TaGe (P63/mmc), at 4 GPa, started as wurtzite / r2SCAN (remark: doubtful: it includes the strain energy of another functional's geometry) / enthalpy difference with respect to the zincblende (ZB) structure -717.5 meV atom⁻¹